Computed values

With r2SCAN on HSE06 geometries, we obtain for the Y$_{Al}$–H$_{i}$ center in corundum (aluminum(III) oxide) (charge 0, spin 1/2, about C1 symmetry, nucleus: O with 3 Al at 1.83 to 1.96 Å, 1 H at 2.00 Å and 1 Y at 2.07 Å, 2.0 Å from the atom with the most spin) (remark: this charge is never the stable one) a quadrupole coupling eQVzz/h of ¹⁷O of 3.26 MHz and a net spin on the atom (in its Voronoi cell) of 0.047 electrons.

Calculations on the Ti$_{Zr}$–O$_{i}$ center in baddeleyite (zirconium(IV) oxide) (charge +1, spin 1/2, about C1 symmetry, nucleus: O with 2 Zr at 2.06 to 2.08 Å and 1 Ti at 2.10 Å, 3.2 Å from the atom with the most spin) with HSE (remark: the sign means little, as η is near 1) yield a quadrupole coupling eQVzz/h of ¹⁷O of -1.72 MHz and a field-gradient asymmetry η of 0.99.

With r2SCAN on HSE06 geometries, we obtain for the Li$_{Ga}$–N$_{O}$ center in β-gallium sesquioxide (space group No. 12) (charge +1, spin 1, on the Ga site with 4 O at a mean 1.84 Å and the O site with 3 Ga at a mean 1.91 Å, about C1 symmetry, nucleus: O with 1 N at 1.27 Å, 1 Li at 1.92 Å and 1 Ga at 1.99 Å, 1.27 Å from the atom with the most spin) a quadrupole coupling eQVzz/h of ¹⁷O of -9.08 MHz and a net spin on the atom (in its Voronoi cell) of 0.398 electrons.

With r2SCAN on HSE06 geometries, we obtain for Tc on Hf's site in monoclinic HfO2 (charge 0, spin 3/2, about C1 symmetry, nucleus: O with 3 Hf at 2.07 to 2.13 Å, 2.71 Å from the atom with the most spin) a quadrupole coupling eQVzz/h of ¹⁷O of 1.61 MHz and a net spin on the atom (in its Voronoi cell) of 0.042 electrons.

With HSE, we obtain for the Al$_{Y}$–N$_{O}$ center in cubic yttrium sesquioxide (space group No. 206) (charge 0, spin 1/2, on the Y site with 6 O at a mean 2.28 Å, about C1 symmetry, nucleus: O with 4 Y at 2.22 to 2.31 Å, 4.69 Å from the atom with the most spin) (remark: the sign means little, as η is near 1) a quadrupole coupling eQVzz/h of ¹⁷O of 0.86 MHz and a field-gradient asymmetry η of 0.96.

Calculations on the point defect Co$_{La}$ in hexagonal lanthanum sesquioxide (space group No. 164) (charge +1, spin 5/2, about C3v symmetry, nucleus: O with 1 Co at 1.79 Å and 3 La at 2.62 to 2.70 Å, 1.79 Å from the atom with the most spin, mean of 3 alike) with r2SCAN on HSE06 geometries yield a quadrupole coupling eQVzz/h of ¹⁷O of 1.95 MHz and a net spin on the atom (in its Voronoi cell) of 0.457 electrons.

Calculations on Ni on Hf's site in HfSiO4 (space group I41/amd) (charge -2, spin 1, about C2v symmetry, nucleus: O with 1 Si at 1.61 Å, 1 Hf at 2.06 Å and 1 Ni at 2.13 Å, 2.13 Å from the atom with the most spin, mean of 2 alike) with r2SCAN on HSE06 geometries yield a quadrupole coupling eQVzz/h of ¹⁷O of -2.96 MHz and a net spin on the atom (in its Voronoi cell) of 0.049 electrons.

With r2SCAN on HSE06 geometries, we obtain for the Mg$_{Hf}$–Sr$_{Hf}$ center in ordered Hf$_{0.5}$Zr$_{0.5}$O$_{2}$ (space group No. 7) (polar orthorhombic phase, Hf and Zr in alternate (001) planes, charge -1, spin 1/2, about C1 symmetry, nucleus: O with 1 O at 1.33 Å, 1 Mg at 2.04 Å, 1 Sr at 2.42 Å and 1 Zr at 2.50 Å, 1.33 Å from the atom with the most spin) (remark: this charge is never the stable one; the sign means little, as η is near 1) a quadrupole coupling eQVzz/h of ¹⁷O of -14.9 MHz.

Calculations on the B$_{Mg}$–B$_{Mg}$ center in B1 magnesium monoxide (charge +1, spin 1/2, about C2 symmetry, nucleus: O with 6 Mg at 2.01 to 2.15 Å, 4.04 Å from the atom with the most spin, mean of 2 alike) with r2SCAN on HSE06 geometries (remark: this charge is never the stable one) yield a quadrupole coupling eQVzz/h of ¹⁷O of -0.34 MHz and a net spin on the atom (in its Voronoi cell) of 0.002 electrons.

With r2SCAN on HSE06 geometries, we obtain for the C$_{O}$–K$_{i}$ center in α-quartz silicon(IV) oxide (charge 0, spin 1/2, about C1 symmetry, nucleus: O with 2 Si at 1.61 Å, 2.74 Å from the atom with the most spin) a quadrupole coupling eQVzz/h of ¹⁷O of -4.97 MHz and a net spin on the atom (in its Voronoi cell) of 0.009 electrons.